HSEsol gives NdPd₂Sn₂ (I4/mmm) (-3% [100] uniaxial strain, lateral dimensions fixed) a net magnetic moment of 0.62 μB/atom.